First-principles data

Calculations on the (0 1 0) surface plane of orthorhombic Ga$_2$ZrScGe$_2$ (Amm2, No. 38) (d$_{slab}$ = 9.7 Å) with DFT (PBEsol) yield a DOS within ~0.2 eV of E$_F$ of 0.440 states/eV per atom.
With DFT (PBEsol), we obtain for the (001) surface of Fe (Fm-3m) (13.6 Å film) (remark: doubtful) a DOS within ~0.2 eV of E$_F$ of 1.894 states/eV per atom.